Crystal  Symmetry  System  Method  Result
HoTiSi  P4/nmm  spin-paired calculation  r2SCAN  formation energy -0.72 eV/atom
ZnFe₂Se₄  I4̄  -  r2SCAN  volume 23.8 Å³/atom
BaMg4SiP2  P4/mmm  -  r2SCAN  density 2.92 g/cm³; energy above competing phases 38 meV/atom; cohesive energy 3.29 eV/atom
MnFePt₂  I4/mmm  -  r2SCAN+rVV10  largest atomic moment 3.94 μB; magnetisation 0.11 T; size of the spin polarisation at Fermi level 27 %; lead of parallel spins over the best other order -147 meV per magnetic atom
Li8MgGe  C2/c  no spin  PBE  formation energy -0.15 eV/atom
Ba₂ZnS₃  Cmcm  -  HSEsol  net magnetic moment 0.00 μB/atom
Mg₂CdSb₂  P4̄m2  -  r2SCAN  formation energy -0.38 eV/atom
Cu(AsF6)F  Imma  -  r2SCAN+rVV10  volume 13.0 Å³/atom